Calculated properties

When ordered Sc₀.₇₅Al₀.₂₅N in Pmmm, orthorhombic (+1.5% biaxial strain in the (100) plane, other dimensions held) is calculated with r2SCAN (remark: without LO-TO splitting), the highest phonon wavenumber at q = 0 (without LO–TO splitting) is 682 cm-1. We ran PBEsol on ordered Sn₀.₂₅Si₀.₇₅O₂ in P2/m, monoclinic (-0.75% uniaxial strain along [001]) (remark: without LO-TO splitting) and found that its highest phonon wavenumber at q = 0 (without LO–TO splitting) is 920 cm-1. We ran SevenNet-0 (machine-learned potential) on GeSiN₂O in P1, triclinic (P1 order with 62% unlike pairs) and found that its average volume per atom is 13 Å³/atom. When InAlSb2 in P-4m2 (+1% uniaxial strain along [100]) is calculated with PBE+D3(BJ) (remark: without LO-TO splitting), the highest phonon wavenumber at q = 0 (without LO–TO splitting) is 310 cm-1. We ran EAM (force field) on CoNi2Cu in P3m1 (remark: without LO-TO splitting) and found that its highest phonon wavenumber at q = 0 (without LO–TO splitting) is 302 cm-1. We ran GW (G0W0@PBE) on YNiSb in F-43m and found that its calculated minimum direct energy gap is 1.605 eV. We ran PBE on TiGeO₄ in Pmmm, orthorhombic and found that its lattice parameter a is 2.928 Å, its unit cell dimension b is 6.481 Å, its lattice constant c is 6.485 Å, its ρ is 4.978 g/cm3, its avg. NN distance rNN is 1.930 Å and its shortest Ge–neighbor distance in the first coordination shell is 1.913 Å. We ran SevenNet-0 (machine-learned potential) on PbCl2-type ThS₂ (remark: without LO-TO splitting) and found that its highest phonon wavenumber at q = 0 (without LO–TO splitting) is 306 cm-1. When Mn3BN3 in P4/mmm is calculated with rVV10, the enthalpy of formation is -0.1 eV per atom. We ran PBEsol on GeSi₂O₆ in C222, orthorhombic (+2.4% biaxial strain in the (100) plane) and found that its strain energy per atom is 8.378 meV per atom and its mean in-plane stress σ∥ (positive = tensile) is 4.018 GPa. We ran HSE06 on rhombohedral BiFeO₃ in R3c, rhombohedral (at 1.5 GPa) and found that its calculated band gap Eg is 3.3 eV. We ran PBE on B₃N₂As in Imm2, orthorhombic and found that its enthalpy of formation is -0.2 eV per atom.